tetragonal MgMnGe (space group No. 129) by r²SCAN (remark: doubtful) → lowest optical phonon frequency at Γ (imaginary shown as negative) 125.5 1/cm
LaIr2Al2 (space group I4/mmm) by SevenNet-l3i5 (machine-learned potential) → lowest optical phonon frequency at Γ (imaginary shown as negative) 51.42 1/cm
hexagonal LuAu2 (space group No. 191), +1.2% strain applied along the [0001] axis by PET-OMat-S (machine-learned potential) → lowest optical phonon frequency at Γ (imaginary shown as negative) 44.29 1/cm
orthorhombic Cu2Bi2SnO4SeS (space group No. 63) by MACE-MPA-0 (machine-learned potential) → lowest optical phonon frequency at Γ (imaginary shown as negative) -204.1 1/cm
triclinic C26H10N4 (space group No. 2), under 2 GPa pressure by r2SCAN+D3(BJ) → lowest optical phonon frequency at Γ (imaginary shown as negative) 56.11 1/cm
Mn8Sn (space group I4/mmm) by PET-OMat-S (machine-learned potential) → lowest optical phonon frequency at Γ (imaginary shown as negative) 122.8 1/cm
orthorhombic Zr2NbCo2 (space group No. 71) by HISS → lowest optical phonon frequency at Γ (imaginary shown as negative) 116.0 1/cm
tetragonal MgSc2TiO (space group No. 123) by MACE-MPA-0 (machine-learned potential) → lowest optical phonon frequency at Γ (imaginary shown as negative) 150.2 1/cm
trigonal CoNi3Cu2 (space group No. 164) by PBEsol → lowest optical phonon frequency at Γ (imaginary shown as negative) 114.5 1/cm
C32H30O8S2 (space group P-1), at 2 GPa by r2SCAN+D3(BJ) → lowest optical phonon frequency at Γ (imaginary shown as negative) 46.37 1/cm
trigonal AlBN2 (space group No. 156), +1.5% (0001) biaxial strain by PBEsol → lowest optical phonon frequency at Γ (imaginary shown as negative) 301.7 1/cm, average high-frequency dielectric constant 4.946, n_avg (long-wavelength limit, mean over directions) 2.224, refractive index difference ne − no -0.029
In4Al2P5As (space group P3m1) by SevenNet-0+D3(BJ) (machine-learned potential) → lowest optical phonon frequency at Γ (imaginary shown as negative) 33.60 1/cm
CaSc2HfO6 (space group P4/mmm) by MACE-MPA-0+D3(BJ) (machine-learned potential) → lowest optical phonon frequency at Γ (imaginary shown as negative) -257.5 1/cm
orthorhombic MnPd5 (space group No. 38) by PET-OMat-S (machine-learned potential) → lowest optical phonon frequency at Γ (imaginary shown as negative) 66.91 1/cm
tetragonal Pb2OPo (space group No. 129) by PBEsol → lowest optical phonon frequency at Γ (imaginary shown as negative) -79.22 1/cm
C5FeO5 (space group C2/c), at 4.5 GPa by r2SCAN+D3(BJ) → lowest optical phonon frequency at Γ (imaginary shown as negative) 40.66 1/cm